DFT results

Q: What does r²SCAN + spin-orbit coupling give for LaZn2 (space group Imma) (r²SCAN geometry, a < c < b setting)?
A: The average Fermi velocity is 3.88 ×10⁵ m/s.